DFT results

[LDA] IrCuZn₆ (Pmm2, #25), neutral Ir-on-Zn antisite (site 3 of 4), 32-atom supercell, elemental reference states (remark: doubtful: it includes the strain energy of another functional's geometry): ΔE_f = 0.06 eV
[MS0] Bi3SbSTe5 (Cm), neutral Te vacancy (site 5 of 5), 30-atom cell, from the pure elements (remark: doubtful: it includes the strain energy of another functional's geometry): ΔE_f = 1.83 eV
[r2SCAN] CrPt₄PdP (P4/mmm, #123), neutral Pd-site vacancy, 28-atom supercell, elemental reference states: ΔE_f = 1.43 eV
[PET-OMat-S (machine-learned potential)] Rh₆B₂Sn₃Bi₂ (P-62m, #189), neutral Bi-site vacancy, 26-atom supercell, elemental reference states: ΔE_f = 1.68 eV
[SevenNet-0 (machine-learned potential)] Pb4SSe2Te (P2/m), neutral Te-on-Pb antisite (next to 1 S, 3 Se and 2 Te), 32-atom cell, from the pure elements: ΔE_f = 1.37 eV
[HSE06] monoclinic V₆C₅ (C2/m, #12), neutral C-site vacancy (site 2 of 3), supercell size: 33 atoms, chemical potential limit: V-rich (remark: doubtful: it includes the strain energy of another functional's geometry): ΔE_f = 0.11 eV
[PBEsol] Cu₆SnO₈ (Fm-3m, #225), neutral Sn-on-Cu antisite, 30-atom supercell, elemental reference states: ΔE_f = -0.65 eV
[PBEsol] Ta₂Pd (Fmmm, #69), neutral Ta-site vacancy, supercell size: 27 atoms, chemical potential limit: Ta-rich: ΔE_f = 2.92 eV
[r2SCAN] Ba4Ag2Ga (R-3m), neutral Ga vacancy, 28-atom cell, from the pure elements: ΔE_f = 0.83 eV
[HSE06] Hf₃TiC₂N₂ (C2/m, #12), neutral Hf-site vacancy (site 4 of 4), 48-atom supercell, elemental reference states (remark: doubtful: it includes the strain energy of another functional's geometry): ΔE_f = 1.99 eV
[PET-OMat-S (machine-learned potential)] CsCl-type MnRh, neutral Rh-site vacancy, supercell size: 32 atoms, chemical potential limit: Mn-rich: ΔE_f = 1.50 eV
[HSE06] BaSn₂O₃ (Pca2₁, #29), neutral O-site vacancy (site 3 of 3), 24-atom supercell, elemental reference states (remark: doubtful: it includes the strain energy of another functional's geometry): ΔE_f = 3.98 eV
[r2SCAN] Ti₂AgAl₃ (R-3m, #166), neutral Al-site vacancy, 24-atom supercell, elemental reference states (remark: doubtful): ΔE_f = 1.82 eV
[HSE06] Ta₂CS₂, neutral C-site vacancy in a sheet, 35-atom supercell, elemental reference states (remark: doubtful: it includes the strain energy of another functional's geometry): ΔE_f = 2.31 eV
[SevenNet-0+D3(BJ) (machine-learned potential)] HfZrSSe₃ (P3m1, #156), neutral S-site vacancy (next to 3 Zr), 48-atom supercell, elemental reference states: ΔE_f = 3.21 eV
[PET-OMAD-S (machine-learned potential)] YZrIr (P31m), neutral Ir interstitial, 27-atom cell, from the pure elements: ΔE_f = 1.08 eV
[PET-OMat-S+D3(BJ) (machine-learned potential)] InGaN2 (Pc), neutral Ga vacancy (site 1 of 2), 32-atom cell, from the pure elements: ΔE_f = 7.36 eV
[TM] Ti₅In₂Sb (I4/mmm, #139), neutral Sb-site vacancy, 32-atom supercell, elemental reference states (remark: doubtful: it includes the strain energy of another functional's geometry): ΔE_f = 5.49 eV
[GAM] Nb₅C₄N (R-3m, #166), neutral C-site vacancy (site 2 of 2), 40-atom supercell, elemental reference states (remark: doubtful: it includes the strain energy of another functional's geometry): ΔE_f = -1.05 eV
[r2SCAN] Mg3CdZn4S8 (P3m1), neutral Mg vacancy (site 2 of 3), 64-atom cell, from the pure elements: ΔE_f = 6.25 eV
[HSE06] AgHg₂I₅ (P1, #1), neutral Hg-on-Ag antisite, 32-atom supercell, elemental reference states (remark: doubtful: it includes the strain energy of another functional's geometry): ΔE_f = 1.27 eV
[mBEEF] Hg₃SSeTe (Imm2, #44), neutral Hg-site vacancy (next to 2 S and 2 Se), 30-atom supercell, elemental reference states (remark: doubtful: it includes the strain energy of another functional's geometry): ΔE_f = 2.06 eV
[PET-OMat-S (machine-learned potential)] In₃Al₄As₄Sb₃ (P1, #1), neutral As-site vacancy (site 3 of 4), 42-atom supercell, elemental reference states: ΔE_f = 2.42 eV
[HSE06] BaSi₆ (Cmcm, #63), neutral Si-site vacancy (site 2 of 3), supercell size: 28 atoms, chemical potential limit: Si-rich (remark: doubtful: it includes the strain energy of another functional's geometry): ΔE_f = 0.90 eV
[r2SCAN+SOC] Sn₂PtSe₆ (P-31m, #162), neutral Pt-on-Sn antisite, 27-atom supercell, elemental reference states (remark: doubtful: it includes the strain energy of another functional's geometry): ΔE_f = -0.04 eV
[optB88-vdW] Rb₃KNa₂Bi₂ (P3m1, #156), neutral K-on-Rb antisite (next to 4 Bi, 3 Na and 4 Rb), 32-atom supercell, elemental reference states (remark: doubtful: it includes the strain energy of another functional's geometry): ΔE_f = -0.05 eV
[WC] Cs4TlCl5 (I4), neutral Tl interstitial, 40-atom cell, from the pure elements (remark: doubtful: it includes the strain energy of another functional's geometry): ΔE_f = 1.38 eV
[PBEsol] Pb₇Se₃Te₄ (P1, #1), neutral Te-site vacancy (site 1 of 4), 42-atom supercell, elemental reference states (remark: doubtful: it relaxed to a cell whose proportions differ from the given one's by over 8%): ΔE_f = 2.04 eV
[PET-MAD-S 1.6 (machine-learned potential)] TaMo₂RuGe₈ (Pm, #6), neutral Ge-site vacancy (site 6 of 8), 24-atom supercell, elemental reference states: ΔE_f = 0.76 eV
[r2SCAN] ScHfPt (Pnma, #62), neutral O interstitial, 24-atom supercell, elemental reference states: ΔE_f = -3.78 eV
[rMS-RPBEl] Nb₃MoRu₂ (P4/mmm, #123), neutral Nb-on-Ru antisite, 24-atom supercell, elemental reference states: ΔE_f = -0.21 eV
[PBEsol] SrBeAsH (P4/nmm, #129), neutral H-site vacancy, 32-atom supercell, elemental reference states: ΔE_f = 1.25 eV